First-principles data

Compound; Case; Functional; Remark; Result
an extra Ar atom in amorphous TiSi; in one cell, at the highest saddle of the easiest endless path, with nearby atoms Ti 2.34, Ti 2.40, Ti 2.45, Si 2.68 Å away; DFT-r2SCAN; a learned potential made the glass; "Bader charge QB of argon -0.29 e; estimated partial volume per Ar atom 32.0 Å^3; greatest distance moved by a host atom (one of the silicon atoms) 1.68 Å"
Sc₂O₃ (amorphous); one Ar atom, most stable site in a single supercell, center 0.81 Å from the nearest unperturbed host atom, shortest guest–host distance d(Ar–O) = 2.64 Å, static; r2SCAN+rVV10; "a learned potential made the glass; bonds of the glass change"; "net charge on the Ar atom by Bader partitioning -0.04 e; maximum displacement magnitude among the glass matrix atoms 1.83 Å; ΔE_strain of the amorphous host 1.10 eV; residual strain energy E_strain after removing the gas 0.20 eV"
GeSe (amorphous); one Ar atom, most stable site in a single supercell, center 2.75 Å from the nearest unperturbed host atom, shortest guest–host distance d(Ar–Ge) = 3.24 Å, static; r2SCAN+rVV10; a learned potential made the glass; "net charge on the Ar atom by Bader partitioning -0.05 e; maximum displacement magnitude among the glass matrix atoms 0.69 Å; ΔE_strain of the amorphous host 0.20 eV"